Calculated properties

1. bare Ru(0001) surface, bis(ethylcyclopentadienyl)ruthenium adsorbed on a full inhibitor layer of (dimethylamino)dimethyl(octyl)silane (bound by SiMe2(nOct)(NMe2) → SiC12H28N* + ½ H2; 1.9 per nm²), 1.57 nm² supercell: r2SCAN+rVV10 (remark: the inhibitors move aside, over an unknown barrier) shortest distance from the molecule's H to an inhibitor's H 1.92 Å, height of the precursor's Ru above the undisturbed layer's top heavy atom -1.4 Å, net Bader charge of the adsorbed molecule 0.01 e
2. bare W(110) surface, tetraisopropoxohafnium adsorbed on a full inhibitor layer of butanethiol (bound by BuSH → C4H9S* + ½ H2; 6.1 per nm²), less one molecule per cell,, 1.48 nm² supercell: r2SCAN+rVV10 (remark: the reference layer relaxed to a lower form) shortest distance from the molecule's H to an inhibitor's H 2.10 Å, height of the precursor's Hf above the undisturbed layer's top heavy atom 3.7 Å, net Bader charge of the adsorbed molecule 0.00 e
3. bare Cu(111) surface, tris(dimethylamino)silane adsorbed on a full inhibitor layer of butanethiol (bound by BuSH → C4H9S* + ½ H2; 6.1 per nm²), less one molecule per cell,, 1.48 nm² supercell: r2SCAN+rVV10 shortest distance from the molecule's H to an inhibitor's H 2.25 Å, height of the precursor's Si above the undisturbed layer's top heavy atom 2.6 Å, net Bader charge of the adsorbed molecule 0.01 e
4. Si(100)(2×1) saturated with one NH2/H pair per dimer (all NH2 on one side of the row), tetrakis(dimethylamido)hafnium adsorbed on a full inhibitor layer of butanethiol (bound by BuSH + NH2* → C4H9S* + NH3; 3.4 per nm²), 1.18 nm² supercell: r2SCAN+rVV10 shortest distance from the molecule's H to an inhibitor's H 2.00 Å, height of the precursor's Hf above the undisturbed layer's top heavy atom 2.8 Å
5. bare TiN(100) surface, tricarbonyl(trimethylenemethane)ruthenium adsorbed on a full inhibitor layer of 2,2,6,6-tetramethyl-3,5-heptanedione (enol) (bound by Hthd → C11H19O2* + ½ H2; 1.7 per nm²), 1.78 nm² supercell: r2SCAN+rVV10 shortest distance from the molecule's H to an inhibitor's H 2.22 Å, height of the precursor's Ru above the undisturbed layer's top heavy atom 1.4 Å, net Bader charge of the adsorbed molecule -0.02 e
6. amorphous SiO2 surface bearing 4.1 OH groups per nm², bis(ethylcyclopentadienyl)ruthenium adsorbed on a full inhibitor layer of octylphosphonic acid (bound by OctPO3H2 + OH* → PC8H18O3* + H2O; 4.1 per nm²), less one molecule per cell,, 1.45 nm² supercell: r2SCAN+rVV10 (remark: one patch of a glass that a learned potential made; the reference layer relaxed to a lower form; the slab has a lower form) shortest distance from the molecule's H to an inhibitor's H 2.15 Å, height of the precursor's Ru above the undisturbed layer's top heavy atom 1.2 Å, net Bader charge of the adsorbed molecule 0.01 e
7. bare NiAl(110) surface, bis(ethylcyclopentadienyl)ruthenium adsorbed on a full inhibitor layer of aniline (bound by aniline → C6H6N* + ½ H2; 4.3 per nm²), less one molecule per cell,, 0.92 nm² supercell: r2SCAN+rVV10 (remark: crowded by its periodic images) shortest distance from the molecule's H to an inhibitor's H 2.16 Å, height of the precursor's Ru above the undisturbed layer's top heavy atom 1.9 Å, net Bader charge of the adsorbed molecule 0.00 e